ordered Ge0.125Si0.875 in C2/m, no. 12, neutral silicon-site vacancy (site 1 of 7), 48-atom cell, Ge-rich by LDA (remark: doubtful: it includes the strain energy of another functional's geometry) → formation energy 3.54 eV
intermetallic ScMnPt2 in P4/mmm, no. 123, neutral scandium-site vacancy, 32-atom cell, from the pure elements by GGA-PBEsol → formation energy 3.53 eV
PtSbAs in P2_13, no. 198, neutral antisite arsenic on the platinum sublattice, 48-atom cell, from the pure elements by LDA (remark: doubtful: it includes the strain energy of another functional's geometry) → formation energy 2.25 eV
intermetallic Mg4La2IrCu in Amm2, no. 38, neutral magnesium-site vacancy (next to 1 Cu, 2 Ir, 5 La and 4 Mg), 24-atom cell, from the pure elements by HSE06 (remark: doubtful: it includes the strain energy of another functional's geometry) → formation energy 1.81 eV
HfAu5 in C2/m, neutral Au vacancy (site 3 of 3), 36-atom cell, Au-rich by PET-MAD-S 1.6 (machine-learned potential) → formation energy 0.96 eV
InGa2TeSe2 in P1, no. 1, neutral indium-site vacancy (next to 1 Ga and 3 Se), 36-atom cell, from the pure elements by r2SCAN+D3(BJ) → formation energy 2.89 eV
potassium copper selenide (KCu3Se2) in C2/m, no. 12, neutral potassium self-interstitial, 36-atom cell, from the pure elements by PET-OMAD-S (machine-learned potential) → formation energy 1.15 eV
calcium palladium silver antimonide (Ca2Pd4AgSb3) in P-4m2, no. 115, neutral antisite palladium on the antimony sublattice (4-fold site), 30-atom cell, from the pure elements by TM (remark: doubtful: it includes the strain energy of another functional's geometry) → formation energy 1.80 eV
zirconium niobium nitride (Zr4NbN4) in I4/m, no. 87, neutral antisite zirconium on the niobium sublattice, 36-atom cell, from the pure elements by r²SCAN → formation energy -0.60 eV
intermetallic Y8CoIn3 in P6_3mc, no. 186, neutral interstitial oxygen atom, 24-atom cell, from the pure elements by GGA-PBEsol → formation energy -4.14 eV
V2WSi6 in C222, neutral W-on-V antisite, 36-atom cell, from the pure elements by HSE06 (remark: doubtful: it includes the strain energy of another functional's geometry) → formation energy 0.64 eV
tantalum tungsten sulfide (TaWS4) in R3m, no. 160, neutral antisite tantalum on the tungsten sublattice, 24-atom cell, from the pure elements by r2SCAN+rVV10 (remark: doubtful: it includes the strain energy of another functional's geometry) → formation energy -0.91 eV